According to transition-state theory on HSE06-D3(BJ)//r²SCAN+rVV10, the reaction H* + H* → H2(g) (recombinative desorption) at neighbouring atoms of two dimers in one row (Ge-H and Ge-H) on H-covered Ge(001)-2×1, with one As atom as the first atom's partner in its dimer (no H on As, 2.56 nm² cell) (remark: r2SCAN+rVV10 missed its lab check on barriers) has a lg(k/s⁻¹) at 300 °C of -1.4, a lg(k/s⁻¹) at 400 °C of 0.8 and a lg(k/s⁻¹) at 500 °C of 2.4.